When tetragonal Cs2CuAuCl6 in I4/mmm, No. 139 is calculated with r2SCAN, the elastic constant C13 is 8.03 GPa, the elastic constant C33 is 34.69 GPa, the elastic constant C44 is 8.81 GPa, the Poisson's ratio (Hill average) is 0.271, the longitudinal speed of sound in a polycrystal is 2.623 km/s and the transverse speed of sound in a polycrystal is 1.471 km/s. We ran BEEF-vdW on BiTlSeTe in P-6m2 and found that its elastic constant C13 is 19.67 GPa, its elastic constant C33 is 44.56 GPa, its elastic constant C44 is 15.67 GPa, its Poisson's ratio (Hill average) is 0.285, its longitudinal speed of sound in a polycrystal is 2.578 km/s and its transverse speed of sound in a polycrystal is 1.414 km/s.